When an O atom (bonded to 2 In and 1 Ga; 3.79 Å from the defect) at interstitial H (charge -1; as a hydroxyl; nearest metals Zn at 2.6 Å, In at 2.7 Å, In at 2.7 Å, In at 2.7 Å and In at 2.9 Å) in a-InGaZnO4 model prepared by cooling at 270 K/ps is calculated with LAK on r2SCAN geometries (remark: such values missed their lab check; a learned potential made the glass; it may ionize in a larger cell; metals trap two of the electrons, and in HSE06 such forms are almost never as stable as charge +1), the ¹⁷O quadrupole coupling constant (C_Q) is 4.20 MHz.